Compound	Space group	Case	lab value	Functional	Remark	Index of refraction	Birefringence δ
kyawthuite (BiSbO$_{4}$)	-	-	-	HSE06	of the electrons alone, at long wavelengths	2.15	0.115
malayaite (CaSnSiO$_{5}$)	-	-	refractive index 1.784 (malayaite, at 589 nm, single value given for biaxial mineral)	revPBE+D3	of the electrons alone, at long wavelengths	1.86	0.0519
cubic Sc2O3	Ia-3	-	refractive index 1.994 (at 589 nm)	r2SCANh	of the electrons alone, at long wavelengths	2.01	0.000
B1 NaI	-	-	refractive index 1.774 (cubic, at 589 nm)	r2SCAN+D3	of the electrons alone, at long wavelengths	1.79	0.000
CaV$_{2}$O$_{6}$	C2/m	-	-	r2SCAN0	of the electrons alone, at long wavelengths	1.82	0.147
YVO$_{4}$	I4$_{1}$/amd	-	refractive index 2.1 (tetragonal, single crystal, average index), size of the birefringence 0.2268 (single crystal, at 589 nm, positive uniaxial)	r2SCAN+D3	of the electrons alone, at long wavelengths	1.99	0.187
chalcopyrite CuGaS$_{2}$	-	-	refractive index 2.67 (chalcopyrite), size of the birefringence 0.0057 (ne < no)	revPBE	of the electrons alone, at long wavelengths	2.98	0.00871
2H-SnS$_{2}$	-	-	refractive index 2.16 (at 589 nm, least principal value), size of the birefringence 0.69 (CdI2 type, single crystal, at 690 nm)	revPBE	it relaxed far from the starting structure; of the electrons alone, at long wavelengths	2.17	0.936
ErFeO$_{3}$ orthoferrite	-	-	-	B3LYP	of the electrons alone, at long wavelengths	2.29	0.0642
Bi$_{2}$O$_{2}$Se	I4/mmm	using the r²SCAN-relaxed structure	-	r2SCAN with independent particles and G0W0's gap, at long wavelengths	-	3.19	0.328
rock-salt LiBr	Fm-3m	-	refractive index 1.784 (cubic, at 589 nm)	r2SCAN0	of the electrons alone, at long wavelengths	1.77	0.000
rock-salt EuTe	-	-	refractive index 2.7 (at 589 nm)	HSEsol	of the electrons alone, at long wavelengths	2.60	0.000